First-principles data

C5 Si3 Ti2 [Imm2] by r2SCAN => bulk modulus 198 GPa
LaAu2Sn2 intermetallic [P21/m] by PET-OMat-S (machine-learned potential) => bulk modulus 75 GPa
Al4 Ga2 N3 P3 [P3m1] by PBEsol => bulk modulus 118 GPa
Cd4 Hg2 S3 Se3 [P3m1] by SOGGA => bulk modulus 57 GPa
osmium ruthenium antimonide (OsRuSb4) [P2/m] by PBEsol => bulk modulus 138 GPa
magnesium lead oxide (Mg2PbO4) [Fd-3m] by PBEsol => bulk modulus 135 GPa
As5 In6 Sb1 [P-4m2] by PBEsol => bulk modulus 53 GPa
S6 Si2 Ti1 [P-31m] by vdW-DF2 => bulk modulus 84 GPa
ZrTiAg intermetallic [I4mm] by rev-vdW-DF2 => bulk modulus 112 GPa
sodium lithium magnesium sulfide (NaLiMgS2) [P3m1] by PET-MAD-S 1.6 (machine-learned potential) => bulk modulus 37 GPa
Ca2 Ge3 O10 Si1 [P-1] by rigid-ion Morse (force field) => bulk modulus 93 GPa
NiCu2Pt [P4/mmm] by r2SCAN => bulk modulus 203 GPa
platinum nickel selenide (PtNiSe4) [P2/m] by rVV10 => bulk modulus 59 GPa
scandium hafnium nitride (Sc2HfN2) [R-3m] by PET-MAD-S 1.6 (machine-learned potential) => bulk modulus 132 GPa
V6Mo3Al2Zn intermetallic [Immm] by HSE06 => bulk modulus 202 GPa
lutetium titanium germanide (LuTiGe4) [Amm2] by PBEsol (remark: doubtful: it relaxed to a cell whose proportions differ from the given one's by over 8%) => bulk modulus 99 GPa